Q: What does SCAN give for CsPbI2Br perovskite (P4/mmm) (remark: doubtful: the cell and its end members may not have kept one structure)?
A: The formation energy referenced to the Pm-3m phases of CsPbBr3 and CsPbI3 is 3.152 meV atom⁻¹.